DFT results

HSE06 on r2SCAN geometries predicts that a Zn atom (bonded to 4 O; 3.96 Å from the defect) at an O vacancy holding two H (charge +2; as one H on metal and a hydroxyl; the missing O was bonded to 2 In and 2 Zn; nearest metals Zn at 1.9 Å, Zn at 2.0 Å, In at 2.3 Å, In at 2.7 Å and Ga at 3.5 Å) in low-density amorphous InGaZnO₄ (5.24 g/cm³) (remark: such values missed their lab check; a learned potential made the glass) has a ⁶⁷Zn C_Q of 28.8 MHz.